detailed balance with unit sticking on rev-vdW-DF2 run on CF2O/Cu(111) (remark: this method missed its lab check on binding energies) finished: log10(k_des/s⁻¹) at 200 °C = 13.6, log10(k_des/s⁻¹) at 300 °C = 13.7, log10(k_des/s⁻¹) at 400 °C = 13.7
transition-state theory on r2SCAN+rVV10 run on amorphous phase of Si4O5N2, reaction Si-N + NH3 → Si-NH2 + H-N of one molecule with one Si-N bond, for one typical Si–N bond of length 1.76 Å, Si bound to 3 O and 1 N, departing N bound to 3 Si, Si–N–Si angles of 111° and 119° to this bond (remark: not checked against measurements; a learned potential made the glass; may be several orders of magnitude too high; a higher saddle may lie on the way; no tunnelling or back reaction) finished: intrinsic rate constant at 25 °C with the molecule in place at the bond (log10 of the value in s⁻¹) = -30.1, log10 per-bond rate (s⁻¹, equilibrated with 1 bar of gas, 25 °C) = -37.7
ωB97M-V/SMD//B3LYP-D4 run on the second transition state in the aqueous cleavage of the Si-Si bond of SiH2(SiH3)-SiH3 (a cluster model of silicon) by HF with acetic acid, 3 further explicit waters, etchant at 1 mol/L, its parts already together, associative path; at this point: Si-Si breaks and H transfer finished: Wiberg bond order between the central Si and the leaving Si = 0.17, q_IAO(central Si) = 0.82 e, charge of the departing Si atom in the intrinsic atomic orbital basis = -0.06 e
harmonic transition-state theory on RPBE//rev-vdW-DF2 run on reaction RhCp(CO)2* + H* → Rh(CO)2* + CpH* on Al/Rh-terminated RhAl(110) (remark: the saddle has no imaginary mode on a rigid slab; the saddle is only one stage's, and another may be higher; the barrier may be too low, as DFT didn't follow the whole path; DFT didn't follow the whole path) finished: base-10 logarithm of the per-site forward rate constant in s⁻¹ at 200 °C and unit coverages = -0.6, base-10 logarithm of the per-site forward rate constant in s⁻¹ at 300 °C and unit coverages = 1.7, base-10 logarithm of the per-site forward rate constant in s⁻¹ at 400 °C and unit coverages = 3.4, log₁₀(k_−1/s⁻¹), reverse step, per site with θ = 1 for each reacting adsorbate, T = 300 °C = 0.7
HISS run on corundum (Al2O3), aluminum-site hafnium (Hf_Al), spin-polarized, total moment 0 μB at charge state +1 and 1 μB at charge state 0 (remark: this method missed its lab check) finished: donor level (+/0) above E_v = 7.44 eV, donor level (+/0) below E_c = 2.01 eV
DFT (PBEsol) run on hexagonal Co in No. 194, cleavage fracture on a (0001) plane decorated with Ga_Co substitutional defects, gallium sheet concentration 4.78/nm², equivalent to 1 in every 4 primitive planar cells, neutral supercell, to be split at an interlayer distance of 1.98 Å, Ga in the still intact crystal finished: net Bader charge of gallium = 0.29 e, shortest gallium-cobalt distance = 2.457 Å, local magnetic moment on Ga = 0.05 μB, dilation normal to the plane of the sheet = 0.08 Å
DFT (PBEsol) run on NaCl-type AlN with Er substituting 16.7% of the cations, relaxed lattice parameters and positions (zero stress), one Al40Er8N48 SQS, no configurational averaging (remark: not checked against measurements) finished: unit-cell edge length a = 4.221 Å
hybrid DFT (HSE06) run on O vacancy near the interface of SiO2 on polar 4H-SiC surfaces, a-SiO2/4H-SiC(000-1) C-face, interface 2, 1.7 Å into the a-SiO2, site bonded to 2 Si (remark: one site in one model; a metastable level; this method missed its lab check; includes rebonding) finished: vertical (+1 → 0) level relative to the valence band maximum of 4H-SiC = 3.46 eV, reorganisation energy released in charge state 0 after vertical charge transition from +1 = 2.66 eV, mass-weighted displacement ΔQ between charge states +1 and 0 = 11.1 amu^½ Å
DFT (PBEsol) run on Cu_6/Si(100)-p(2×2), clean, asymmetric dimers, most stable configuration found, no reaction with the surface (remark: the same calculation in r2SCAN+rVV10 missed its lab check; an atom lies within the surface; rests on an intact structure that is metastable against reacting with the surface; a cluster fell apart in this method) finished: ΔE for detaching one adatom to infinite separation on the surface = 1.01 eV
HSE06 on r2SCAN+rVV10 geometries run on tin-doped HfO2 in the non-polar orthorhombic Pbcn structure, with Sn on 6.25% of cation sites and uncompensated V_O on 3.12% of O sites, relaxed lattice parameters and positions (zero stress), one Hf30Sn2O62 SQS, no configurational averaging (remark: not checked against measurements) finished: computed VBM–CBM gap (counting any defect levels) = 4.29 eV
RPBE//r2SCAN+rVV10 run on Si0.5Ge0.5(100)-(2×1), with one H on each dimer atom, after replacing 4.9 H per nm² by I, reaction H(surface) + HI(g) → I(surface) + H2(g), 1.23 nm² cell (remark: r2SCAN+rVV10 missed its lab check on metals; one random arrangement of the alloy) finished: average reaction energy from zero to this coverage = -0.61 eV, coverage-averaged reaction energy, 3.3 nm⁻² → this coverage = -0.36 eV
optB88-vdW//rev-vdW-DF2 run on ring cleavage of cyclo[CCCHCHCHCHCHCH](a) to give CHCHCHCHCCCHCH(a) on IrSi (Si-terminated (011) surface, cell edges b < a < c) (remark: not checked against measurements) finished: ΔE_rxn (species adsorbed separately) = -0.41 eV
CCSD(T)//ωB97X-D3(BJ) run on the gas-phase dissociative electron attachment e⁻ + GeH2(thf) → GeH2⁻ + THF, thf: tetrahydrofuran (remark: not checked against measurements) finished: minimum energy thermochemically required for the reaction at 0 K = -0.29 eV
r2SCAN-D4//ωB97X-D3(BJ) run on the gas-phase dissociative electron attachment e⁻ + TiCl2(NH2) → TiCl(NH2) + Cl⁻ (remark: not checked against measurements) finished: minimum energy thermochemically required for the reaction at 0 K = 1.40 eV
DFT (PBEsol) run on Σ59 (553)[1-10] symmetric tilt grain boundary in rock-salt TiC (remark: not checked against measurements) finished: excess energy of the grain boundary per unit area = 2.521 J/m²
RPBE ΔSCF on r2SCAN+rVV10 geometries run on Mo(110)-(2×1) with 0.5 ML of O in threefold hollow sites, surface Mo atom (bonded to 2 O, H and 10 Mo; 1.1 Å below the adsorbate-free surface's top heavy atom; one of 2 alike) beside reacted AsH3 (split into AsH (on Mo) and 2 × H (on Mo)), adsorbed at a surface density of 0.89 × 10¹⁴ per cm² (remark: its lab check passed, but had no case like this; other products may be lower) finished: Mo 3d5/2 core-level binding energy (CLBE, Fermi-level reference, aligned to one measured peak) = 228.29 eV, Mo 3d5/2 chemical shift referenced to the substrate's own Mo 3d5/2 line = 0.40 eV
LAK on r2SCAN geometries run on Ge (Fd-3m) with Tl on 1.56% of the Ge sites (6.8×10²⁰ cm⁻³), periodic array of neutral dopants, at the undoped r2SCAN lattice, no spin-orbit coupling, conduction band edge taken at L (remark: not checked against measurements) finished: number of mobile holes per impurity atom = 1
r2SCAN-D4//ωB97X-D3(BJ) run on bimolecular gas-phase exchange MoO2I2 + Al(CH3)3 → MoO2(CH3)I + Al(CH3)2I (remark: not checked against measurements) finished: Δ_rH(298 K) = -30.9 kJ mol⁻¹
r2SCAN-D4//PBE0-D3(BJ) run on gaseous WOBr2 (remark: a ground state's spin is unsure) finished: energy of the broken-symmetry singlet relative to the triplet = 5.0 kJ/mol
ωB97M-V//r2SCAN+rVV10 run on atomic H adsorbed on fluorinated hexagonal La2O3(0001), with 15.0 F per nm², coverage 0.83 per nm² (remark: not checked against measurements; one of several forms of this termination; the surface is metastable, as it has a lower form) finished: binding energy to the surface (negative if bound) = -0.27 eV, adsorption energy relative to ½ H2 = 2.08 eV
transition-state theory on ωB97M-V//r2SCAN+rVV10 run on amorphous SiO2 with 4.1 OH per nm², pentakis(dimethylamido)tantalum adsorbed on a full inhibitor layer of bis(dimethylamino)dimethylsilane (bound by SiMe2(NMe2)2 + H* → SiC4H12N* + C2H7N; 2.1 per nm²), 1.45 nm² cell (remark: not checked against measurements; one patch of a glass that a learned potential made; the slab has a lower form; with estimated vibrations) finished: Arrhenius desorption activation energy of the intact molecule at 250 °C = 0.80 eV, log10 of the rate constant for non-dissociative desorption in s⁻¹ at 150 °C = 10.1, log10 of the rate constant for non-dissociative desorption in s⁻¹ at 250 °C = 11.9
ωB97X-D3(BJ) run on the reactant complex of the gas-phase protolysis ScCp3 + HCOOH → Sc(HCOO)Cp2 + CpH, singlet finished: scandium–carbon distance for the bond that the reaction cleaves = 2.43 Å, MBO of the Sc–C bond that breaks in the reaction = 0.76, hydrogen–oxygen distance for the bond that the reaction cleaves = 1.02 Å, MBO of the H–O bond that breaks in the reaction = 0.80, Sc–O distance (bond formed in the reaction) = 2.17 Å, Sc-O MBO (bond formed on reaction) = 0.31
a collision-limit estimate on ωB97M-V//PBE0-D3(BJ) run on gas-phase reaction Sr(OiPr)2 → Sr(OiPr) + OiPr (remark: not checked against measurements) finished: log10 of the upper limit to the high-pressure-limit rate constant (s⁻¹) at 200 °C = -24.7, log10 of the upper limit to the high-pressure-limit rate constant (s⁻¹) at 300 °C = -17.1, log10 of the upper limit to the high-pressure-limit rate constant (s⁻¹) at 400 °C = -11.8
rev-vdW-DF2 run on hydroxylated monoclinic HfO2(-111), with 2.3 terminal OH and 2.3 bridging OH per nm², band of the skeletal bend at C bonded to Mo and O (mixed with the skeletal bend at Mo bonded to five C and O; skeletal bend at O bonded to C and Hf; the 3rd highest in wavenumber of 3 such; 4 modes per cell) at the reacting site after the step Mo(CO)6 → Mo(CO)5* + CO, 1.3 nm² cell (remark: such values missed their lab check in r2SCAN+rVV10; the product may have lower forms) finished: intensity-weighted average harmonic wavenumber = 375 1/cm